Simulation summary

formula & case & theory & remark & result \\
\hline
gaseous dimethylamine (HNMe2) & C atom (bonded to 3 H and N; one of 2 alike), gas phase, single molecule & RPBE ΔSCF on r2SCAN+rVV10 geometries & - & C 1s XPS binding energy on the vacuum scale with single-line experimental calibration 291.35 eV; C 1s CLS relative to C coordinated to 4 H in an isolated CH$_{4}$ molecule 0.51 eV \\
bare TiN(100) & reaction MoCl5 → MoCl4* + Cl* at a full inhibitor layer of butyltrihydroxysilane (bound by Si(nBu)(OH)3 → SiC4H11O3* + ½ H2; 5.6 per nm²), less one molecule per cell,, 1.78 nm² cell & optB88-vdW//r2SCAN+rVV10 & not checked against measurements; an unconfirmed saddle & apparent activation energy relative to the separated reactants -0.99 eV; inhibitor-induced shift in transition-state energy (inhibited minus uninhibited surface, each at its best site) 4.08 eV \\
Si(CH$_{3}$)$_{3}$(OH)* dissociation into Si(CH$_{3}$)$_{2}$(OH)* and CH$_{3}$* on Ru(0001) & - & RPBE//rev-vdW-DF2 & - & activation barrier relative to the adsorbed reactant 1.25 eV; transition-state energy relative to the gas-phase reactant 1.34 eV \\
isolated Mn adatom on H-covered Si(111) (H bound 1:1 to the top-layer Si atoms) & - & transition-state theory on r2SCAN+rVV10 & this method missed its lab check on barriers; the adatom is metastable, as it's lower once it enters or rearranges the surface; may depend on the cell and k-mesh & hopping rate per path in the easiest direction at 25 °C 2.5e+08 s⁻¹; hopping rate per path in the easiest direction at 100 °C 1.8e+09 s⁻¹; hopping rate per path in the easiest direction at 250 °C 1.7e+10 s⁻¹; hopping rate per path in the easiest direction at 400 °C 5.8e+10 s⁻¹ \\
decomposition of CH$_{3}$N* into CH$_{2}$N* and H* over Si/Ti-terminated TiSi$_{2}$(131) in the C54 phase (lattice constants ordered a < b < c) & - & r2SCAN+rVV10//rev-vdW-DF2 & not checked against measurements & reaction energy with each species adsorbed separately 0.38 eV \\
amorphous indium gallium oxide with an atomic In:Ga ratio of 1:1 & In atom (with a share of the trapped electrons; neighbours O at 2.18, 2.22, 2.34, 2.35 and 2.51 Å; nearest metal Ga at 3.11 Å; 2.2 Å from the defect) at an O vacancy holding one H (charge -1; as H on metal; the missing O was bonded to 1 In and 2 Ga; nearest metals Ga at 1.9 Å, Ga at 2.0 Å, In at 2.2 Å, In at 3.1 Å and Ga at 3.2 Å) & HSE06 on r2SCAN geometries & such values missed their lab check, which had only other elements; a learned potential made the glass; it may ionize in a larger cell; metals trap two of the electrons, and in HSE06 such forms are almost never as stable as charge +1 & ¹¹⁵In C_Q -206 MHz; EFG tensor asymmetry 0.23 \\
Ti-site co-substituted CaTiO$_{3}$ perovskite (1 Al + 1 Nb, 8-f.u. cell) & lowest arrangement found, stress-free, space group P-1, pseudocubic axes a ≤ b ≤ c, single domain at 0 K and fixed strain & r2SCAN+rVV10 with PBEsol's Born charges and ε∞ & this method missed its lab check; functionals disagree over twofold along one direction; r2SCAN+rVV10 overestimates undoped CaTiO3's permittivity & isotropic average of the static dielectric tensor 209; ε$_{s}$ along a 181; b-axis static k value 211; static k value in the c direction 236 \\
adsorbed cyclo-C(CH$_{3}$)CH$_{2}$CH$_{2}$CH$_{2}$CH on the (211) surface of iridium & - & r2SCAN+rVV10//rev-vdW-DF2 & the same calculation in rev-vdW-DF2 missed its lab check on binding energies & adsorption free energy in the harmonic approximation at 200 °C and 10 Pa -1.30 eV; adsorption free energy in the harmonic approximation at 300 °C and 10 Pa -1.02 eV; adsorption free energy in the harmonic approximation at 400 °C and 10 Pa -0.74 eV \\
amorphous phase of In-Ga-Zn-O with 3:1:1 cation stoichiometry & O atom (bonded to 4 In; 3.39 Å from the defect) at interstitial H (charge +1; as a hydroxyl; nearest metals Zn at 2.4 Å, In at 2.6 Å, Ga at 2.7 Å, In at 3.1 Å and In at 3.1 Å) & r2SCAN meta-GGA & not checked against measurements; a learned potential made the glass; without the cell's charged background, about 0.2 eV higher per unit of positive charge; with the core hole its sign may differ & O 1s binding energy shift in the initial-state approximation, relative to the O mean in the pristine film 0.10 eV; O 1s BE shift (initial state only, same atom, defective minus pristine) 0.02 eV \\
amorphous phase of In-Ga-Zn-O with 2:2:1 cation stoichiometry & In atom (bonded to 5 O; 3.11 Å from the defect) at interstitial H (charge +1; as a hydroxyl; nearest metals Ga at 2.3 Å, Zn at 2.5 Å, Zn at 2.9 Å, In at 3.0 Å and In at 3.1 Å) & r2SCAN meta-GGA & not checked against measurements; a learned potential made the glass; without the cell's charged background, about 0.2 eV higher per unit of positive charge; with the core hole its sign may differ & In 1s binding energy shift in the initial-state approximation, relative to the In mean in the pristine film -0.13 eV; In 1s BE shift (initial state only, same atom, defective minus pristine) 0.26 eV \\
amorphous indium zinc oxide with an atomic In:Zn ratio of 2:1 & O atom (bonded to 2 In and 1 Zn; 3.86 Å from the defect) at interstitial H (charge -1; as a hydroxyl; nearest metals In at 2.5 Å, In at 2.8 Å, In at 2.8 Å, In at 3.1 Å and In at 3.4 Å) & HSE06 on r2SCAN geometries & such values missed their lab check; a learned potential made the glass; metals trap two of the electrons, and in HSE06 such forms are almost never as stable as charge +1; includes a lasting rearrangement of the glass & ¹⁷O quadrupolar coupling constant C_Q 5.34 MHz \\
an O vacancy near the interface of amorphous HfO2 on amorphous InGaZn4O7 & 1.8 Å into the amorphous HfO2 from interface 1, at a site bonded to 3 Hf, Fermi level at the VBM of amorphous InGaZn4O7, against O2 molecules & HSE06 hybrid DFT & one site in one model; the defect moves or rebonds away from this site; a lower structure may be missing; not checked against measurements & ΔE$_{f}$, charge state +2 -2.98 eV \\